First-principles data

When an O atom (bonded to 2 Ga and 2 Zn; to 2 Ga and 1 Zn without the defect; 3.54 Å from the defect) at an O vacancy (charge 0; the missing O was bonded to 2 In, 1 Ga and 1 Zn; nearest metals Zn at 1.8 Å, In at 1.9 Å, In at 2.7 Å, Ga at 3.3 Å and Ga at 3.5 Å) in melt-quenched amorphous InGaZnO₄ (quench rate 270 K/ps) is calculated with r²SCAN (remark: not checked against measurements; a learned potential made the glass; includes a lasting rearrangement of the glass; with the core hole its sign may differ), the initial-state O 1s core-level binding energy shift relative to the O average in the defect-free film is 0.38 eV and the initial-state contribution to the O 1s binding energy shift, referenced to the same atom with no defect present is 0.12 eV.